Simulation summary

## Rb2U3WO12 in C2/m, #12
r2SCAN+U results
mean Rb Bader volume: 32.4 Å³
mean U Bader volume: 15.1 Å³
mean W Bader volume: 8.5 Å³
mean O Bader volume: 17.1 Å³

## SrLaCuTe2S in Cmcm, #63
r2SCAN+rVV10 results
ΔE(VB1–VB2): 0.00 eV